First-principles data

Formula & System & Functional & Remark & (+1/0) defect level below the bottom of the conduction band [eV] & (0/−1) defect level below the bottom of the conduction band [eV] & (+1/−1) defect level above the top of the valence band [eV] & (+1/0) defect level above the top of the valence band [eV] & (0/−1) defect level above the top of the valence band [eV] \\
\hline
N_O in a-InGaZnO$_4$ (cooling rate 3 K/ps) & O site, original bond lengths 1.87 Å (Ga), 2.06 Å (Zn), 2.12 Å (In) & HSE06 (relaxed in HSE06) & a learned potential made the glass; not checked against measurements, and a related check on crystals missed; one site in one model & 0.96 & 1.24 & 1.47 & 1.61 & 1.33 \\